Simulation summary

a H2 molecule at an interstitial site in amorphous InGaZnO with an In:Ga:Zn ratio of 3:2:1 (mean over sites next to voids) was studied in r2SCAN + transition-state theory (remark: a learned potential made the glass; not checked against measurements), where its log₁₀(k/s⁻¹) of the lowest-barrier H2 migration hop at 100 °C, q = 0 equals -0.9, its log₁₀(k/s⁻¹) of the lowest-barrier H2 migration hop at 250 °C, q = 0 equals 2.9 and its log₁₀(k/s⁻¹) of the lowest-barrier H2 migration hop at 400 °C, q = 0 equals 5.0.
The etch step (*N)SiF3 + HF(g) → *NH + SiF4(g) (HF breaking the last Si-N back bond, with a neighbouring group of the surface as the proton's relay; once the site has reacted with 2 HF) on (0001) face of beta-Si3N4 carrying 6.0 OH and 6.0 NH groups per square nanometer (simulation box with 1.50 nm² in-plane area) was studied in r2SCAN+rVV10 (remark: one edge is a state of the slab's back; the surface is metastable, as it has a lower form), where its position of the slab's highest filled level prior to reaction, with the vacuum level set to zero equals -6.47 eV, its energy of the lowest unoccupied state of the initial slab, referenced to vacuum equals -1.86 eV, its vacuum-referenced energy of the slab's highest occupied state after reaction and desorption of any volatile product equals -5.89 eV and its vacuum-referenced energy of the slab's lowest unoccupied state after reaction and desorption of any volatile product equals -1.25 eV.
A Re_Ga center in IGZO (P2/m, #10) (Ga and Zn ordered in rows, charge +2, spin 1, about Cs symmetry, nucleus: Ga with 4 O at 1.85 to 1.91 Å, 3.26 Å from the atom with the most spin) was studied in HSE06 (remark: the isotropic part lacks core polarization), where its gallium-69 hyperfine parameter along the principal axis of weakest coupling equals 38.5 MHz, its middle principal value of A(⁶⁹Ga) by magnitude equals 38.8 MHz and its gallium-69 hyperfine parameter along the principal axis of strongest coupling equals 44.0 MHz.
An O atom (bonded to C; O-C 1.14 Å; one of 3 alike) of intact adsorbed Mo(CO)6 on bare β-Ga2O3(010) (coverage 0.73 per nm²) was studied in r2SCAN ΔSCF on r2SCAN+rVV10 geometries (remark: not checked against measurements; the surface is metastable, as it has a lower form), where its ΔEB(O 1s) vs. O bonded to C in gas-phase molybdenum hexacarbonyl equals -0.17 eV, its initial-state part of the O 1s shift (relative to O bonded to C in gaseous hexacarbonylmolybdenum) equals 0.81 eV and its final-state (screening) part of the O 1s shift (relative to O bonded to C in gaseous hexacarbonylmolybdenum) equals -0.98 eV.
the reaction Ir(C2H4)2(acac)* → Ir(C2H4)(acac)* + C2H4* on Ir(111) precovered with 23.0 B per nm² (1.61 nm² cell, acac: acetylacetonate) was studied in harmonic transition-state theory on r2SCAN+rVV10//rev-vdW-DF2 (remark: the same calculation in rev-vdW-DF2 missed its lab check on clean surfaces' barriers; the layer has a lower arrangement that the search missed; the search may have missed a lower arrangement of the layer; DFT didn't follow the whole path; may be too fast, as any rise to the separated fragments isn't counted), where its log10 of the forward rate coefficient in s⁻¹ at 200 °C equals 0.0, its log10 of the forward rate coefficient in s⁻¹ at 300 °C equals 2.0, its log10 of the forward rate coefficient in s⁻¹ at 400 °C equals 3.5 and its common logarithm of the reaction probability per molecule striking the surface from the gas at 300 °C equals 0.0.
Within LAK, H interstitial in a TiN(111)/monoclinic HfO2(001)/TiN(111) stack (embedded 2.8 Å in the electrode at interface 1, 6.3×10¹³ cm⁻²) (remark: one site in one model) is found to have a Bader charge of the H atom of -0.44 e.
An ordered monolayer of the amine C8H19N (R-NH2 → RNH2*, R = octyl) on bare RuO2(110) was studied in optB88-vdW on rev-vdW-DF2 geometries (remark: not checked against measurements; r2SCAN+rVV10's magnetism here may be an artefact; a small difference, which magnifies errors; at one density or more, without spin, though the layer may be magnetic), where its reaction energy ΔEr per molecule inserted into the monolayer (from 2.55 to 3.40 molecules/nm², negative if downhill) equals -2.1 eV and its reaction energy ΔEr per molecule inserted into the monolayer (from 3.40 to 5.10 molecules/nm², negative if downhill) equals -1.2 eV.
The etch step (*O)3Si(OH) + HF(g) + HF(g) → (*O)2SiF(OH) + *OH + HF(g) (HF breaking the Si-O back bond, with a second HF as the proton's relay) on amorphous SiO2 terminated with free OH groups at 1.4 per nm² (Si site with initial Si-O bond lengths of 1.62, 1.63, 1.65 and 1.66 Å, cleavage of the 1.66 Å bond, 1.45 nm² surface cell) was studied in transition-state theory on HSE06-D3(BJ)//r2SCAN+rVV10 with a ωB97M-V cluster correction (remark: r2SCAN+rVV10 missed its lab check on barriers; a higher saddle may lie on the way; one patch of a glass that a learned potential made; one site of one small amorphous model; the barrier may be largely the molecule's release from another site; the surface is metastable, as it has a lower form), where its base-10 logarithm of the first-order rate constant in s⁻¹ for reaction of the adsorbed reactant at 25 °C equals -5.9, its base-10 logarithm of the first-order rate constant in s⁻¹ for reaction of the adsorbed reactant at 250 °C equals 2.3 and its base-10 logarithm of the first-order rate constant in s⁻¹ for reaction of the adsorbed reactant at 600 °C equals 6.6.
substitutional hydrogen on an oxygen site, H_O, in amorphous indium gallium magnesium oxide (In:Ga:Mg = 1:1:1) (defect charge +1, H bridging two Ga at 1.64 and 1.69 Å, H to nearest O 2.70 Å) was studied in r2SCAN (remark: a learned potential made the glass; this method's wavenumbers just missed their lab check), where its ω_max of H (harmonic) equals 1760 cm-1 and its net atomic charge of H from Bader analysis equals -0.45 e.
C replacing one Si atom near the interface of the Si4O5N2/Si(001) stack after H addition (3.5 Å deep in Si, measured from interface 1) was studied in TASK (remark: one site in one model; shallow levels aren't counted), where its stable charge state q for EF = EV (Si) equals 0.00 e and its stable charge state with the Fermi level at the conduction band minimum of Si equals -1 e.
An O atom (bonded to 2 Ga and 2 Zn; 3.52 Å from the defect) at an O vacancy (charge +2; the missing O was bonded to 1 Ga and 2 Zn; nearest metals Zn at 2.3 Å, Zn at 2.6 Å, Ga at 2.9 Å, Zn at 3.1 Å and Zn at 3.1 Å) in amorphous Ga-Zn oxide (Ga:Zn = 1:2) was studied in HSE06 on r2SCAN geometries (remark: such values missed their lab check; a learned potential made the glass), where its ¹⁷O quadrupole coupling constant (C_Q) equals 1.72 MHz.
A Co atom (bonded to 4 C and Co, and to Si of the surface) of intact adsorbed Co2(CO)8 on bare CoSi2(111), ending in a Si-Co-Si trilayer (coverage 0.91 per nm²) was studied in PBEsol ΔSCF on r2SCAN+rVV10 geometries (remark: its lab check passed, but had no case like this; at best metastable, as a reacted form is lower; less sure for a transition metal in a compound), where its Co 2p3/2 chemical shift referenced to the substrate's own Co 2p3/2 line equals 1.75 eV.
Within B2GP-PLYP-D3(BJ)//ωB97X-D3(BJ), the gas-phase ion-pair formation e⁻ + SbH2(NiPr2) → SbH(NiPr2)⁺ + H⁻ + e⁻ (remark: not checked against measurements) is found to have an Eth (thermochemical, 0 K) of 8.33 eV.
Ga on P's site in zinc-blende InP (F-43m) (charge +3, spin 1/2, about Cs symmetry, nucleus: In with 4 P at 2.53 to 2.63 Å, 3.66 Å from the atom with the most spin, mean of 2 alike) was studied in HSE06 (remark: this charge is never the stable one; the isotropic part lacks core polarization), where its indium-115 isotropic HFC constant equals 22.9 MHz and its axial hyperfine parameter b for indium-115 (with A∥ = a + 2b) equals 1.49 MHz.
Interstitial O (charge -2; 2.6 Å into the amorphous Si3N4 from the interface; nearest its centre are O at 0.0 Å, Si at 1.6 Å and Si at 1.8 Å) in a stack of SiO2/Si3N4 interface was studied in PBEsol on HSE06 geometries (remark: atoms' shifts narrowly missed their lab check; one small model of the interface), where its defect-induced ΔEB(N 1s) (initial state, one atom 2.8 Å from the defect center, higher of 2 distinct values there) equals -0.60 eV, its defect-induced N 1s BE shift in the initial-state approximation (one atom, 2.9 Å from the defect center) equals -0.87 eV, its defect-induced N 1s BE shift in the initial-state approximation (one atom, 3.0 Å from the defect center) equals -0.89 eV, its defect-induced Si 2p BE shift in the initial-state approximation (one atom, 3.0 Å from the defect center) equals -0.88 eV, its mean initial-state Si 2p core-level shift (CLS) in binding energy due to the defect for 2 atoms at 3.2 Å from its centre equals -0.87 eV and its defect-induced Si 2p BE shift in the initial-state approximation (one atom, 3.3 Å from the defect center) equals -1.33 eV.
Within LAK on r2SCAN geometries, an O atom (bonded to 3 Zn; 3.15 Å from the defect) at interstitial H (charge -1; as H on metal; nearest metals Zn at 1.8 Å, In at 2.0 Å, In at 2.1 Å, Zn at 2.9 Å and Zn at 2.9 Å) in a-In-Zn-O (cation ratio In:Zn = 1:2) (remark: such values missed their lab check; a learned potential made the glass; usually not the lowest form at this charge; includes a lasting rearrangement of the glass) is found to have a ¹⁷O quadrupole coupling constant (C_Q) of 3.71 MHz.
Within binary-encounter-Bethe (BEB) theory on G0W0 levels//ωB97X-D3(BJ), gaseous Mo(Me-amd) (name: (N,N'-dimethylacetamidinato)molybdenum) (remark: not checked against measurements) is found to have a kiz (Maxwellian, Te = 2 eV) of 2.7e-15 m³/s, a kiz (Maxwellian, Te = 3 eV) of 1.2e-14 m³/s, a kiz (Maxwellian, Te = 5 eV) of 5.2e-14 m³/s and a kiz (Maxwellian, Te = 10 eV) of 2e-13 m³/s.
C on O's site next to Hf on Al's site in alpha-Al2O3 (R-3c) (in its lowest form at each charge) was studied in DD-r2SCAN (remark: the supercell may bias an open shell's anisotropy; not checked against measurements), where its algebraically smallest eigenvalue of Pij, the elastic dipole tensor, in the 0 charge state (positive if the crystal expands) equals 20.8 eV, its second-largest principal component of the elastic dipole tensor for charge state 0 (positive if the defect expands the lattice) equals 27.4 eV and its P1 in the 0 charge state (elastic dipole principal values ordered P1 ≥ P2 ≥ P3, positive for dilatation of the crystal) equals 31.7 eV.
Within RPBE//rev-vdW-DF2, the reaction SiCl4* → SiCl3* + Cl* on Ni-terminated δ-Ni2Si(100) (axes b < a < c) precovered with 15.3 Si per nm² (1.05 nm² cell) is found to have an ETS − E(separately adsorbed products) of 1.44 eV and an apparent activation energy relative to the gas-phase reactant of 1.18 eV.
C_i defect near the interface of nitrided SiO2 on the (11-20) face of 4H-SiC (0.9 Å into 4H-SiC from interface 2, configuration with 1 C + 2 Si neighbours in the +2 state and 4 Si neighbours in the -2 state) was studied in TASK (remark: one site in one model; one charge is only metastable; the defect moves or rebonds away from this site; its depth differs with its charge; the same calculation in HSE06 missed its lab check), where its +2/+1 trap level above the valence band edge of 4H-SiC equals -0.47 eV.
An Os_Al center in aluminum nitride (charge -1, spin 1, about C3v symmetry, nucleus: Al with 4 N at 1.88 to 1.90 Å, 5.42 Å from the atom with the most spin, mean of 3 alike) was studied in DD-PBE0 on HSE06 geometries, where its e²qQ/h of ²⁷Al equals 2.13 MHz and its net unpaired spin inside the atomic Voronoi polyhedron equals 0.002 electrons.
Within DD-PBE0 on HSE06 geometries, Cr on Ti's site in anatase TiO2 (I41/amd) (charge +2, spin 1, about Cs symmetry) (remark: a lower, rearranged state exists; the ground state is unsure) is found to have a total spin population on the Cr atoms of 1.04 electrons, a total spin population on the O atoms of 0.97 electrons and a total spin population on the Ti atoms of -0.01 electrons.
The (O_C + Sc_Si) complex in 4H-silicon carbide (4H polytype, charge 0, spin 1/2, on the hexagonal site of C and the quasi-cubic site of Si, about C1 symmetry, nucleus: C with 4 Si at 1.86 to 1.89 Å, 1.86 Å from the atom with the most spin, the higher in isotropic coupling's size of 2 such) was studied in DD-PBE0 on HSE06 geometries, where its carbon-13 contact hyperfine coupling equals 21.4 MHz, its dipolar ¹³C hyperfine coupling constant T (A∥ = a_iso + 2T) equals 5.31 MHz and its net unpaired spin inside the atomic Voronoi polyhedron equals 0.057 electrons.
The ligand transfer F* + BI3 → I* + BFI2, which hands I to a top Zn atom (originally bonded to 4 F and 1 O) on fluorinated (10-10)-oriented wurtzite ZnO, fluorine areal density 11.9×10¹⁴ cm⁻² (periodic surface cell, 1.34 nm² in area) was studied in ωB97M-V//r2SCAN+rVV10 (remark: not checked against measurements; the surface is metastable, as it has a lower form), where its binding energy of the reactant on the surface before reaction (negative if bound) equals -1.48 eV, its E(adsorbed products) − E(separated reactants) equals -1.63 eV and its overall reaction energy for the lowest-energy surface structure found, separated reactants to separated products equals -1.69 eV.